{"compound": "Cr3 Ga1 Mn2 Se8", "space_group": "R-3m", "method": "r²SCAN, quasi-harmonic to first order", "r2SCAN-calculated average linear thermal expansivity at T = 300 K [ppm/°C]": 8.7, "average linear thermal expansion coefficient from 300 to 1000 K calculated with r2SCAN [ppm/°C]": 9.2, "r2SCAN Grüneisen parameter γ at 300 K": 1.04, "constant-volume thermal pressure coefficient at 300 K from the r2SCAN functional [MPa/K]": 1.85}
{"compound": "F1 Mo1 O2", "space_group": "I4/m", "method": "r²SCAN+U", "theoretical bandgap [eV]": 2.49}
{"compound": "Al1 C3 Ti4", "space_group": "P6_3/mmc", "method": "DFT (PBEsol)", "bulk resistivity at room temperature [micro-ohm cm]": 16.6}
{"compound": "orthorhombic LaYO3", "method": "hybrid DFT (HSE06)", "theoretical smallest direct band-gap energy Eg,dir [eV]": 6.33, "theoretical band gap in the presence of spin-orbit coupling [eV]": 6.31}
{"compound": "Ir3 Si4", "space_group": "Pnma", "method": "DFT (r2SCAN)", "enthalpy of formation [eV/atom]": -0.71}
{"compound": "Al4 Na1 O27 Re4 W3", "space_group": "Pmc2_1", "system": "wavelength: 633, thickness: 10", "method": "DFT (r2SCAN)", "mean absorption cross section per unit volume of a small sphere in water at wavelengths from 700 to 1350 nm [μm² per μm³]": 31.9, "average interband ε2 from 800 to 2500 nm": 5.2}
{"compound": "(20-1)-oriented B-type Lu2O3 surface", "method": "DFT (r2SCAN)", "surface formation energy [J/m^2]": 0.96}
{"compound": "B1 N1 V3", "space_group": "Pnma", "method": "DFT (r2SCAN)", "bulk modulus B [GPa]": 281}